Simulation summary

- CrPt6V in P4/mmm, no. 123, (001) biaxial strain, ε = -1.5%: BEEF-vdW density of states within about 0.2 eV of the Fermi energy 1.004 states/eV per atom, near-E_F spin polarization 52.12 %, largest on-site spin moment 3.130 Bohr magnetons, total energy per atom referenced to zero strain 6.952 meV/atom, mean in-plane stress (negative in compression) -4.968 GPa
- Cs3O2S2Ta in Imm2, no. 44: vdW-DF3-opt1 calculated VBM–CBM gap 2.9 eV
- FePdSe4 in C2/m, no. 12, UUD spin structure: rev-vdW-DF2 average nearest-neighbor distance 2.418 angstrom
- Cr3Pd in Pm-3n, no. 223: DFT-PBEsol speed of sound (longitudinal, polycrystalline) 6.259 km/s, transverse acoustic velocity v_T in polycrystalline form 2.761 km/s, Debye characteristic temperature from elastic data 403.8 K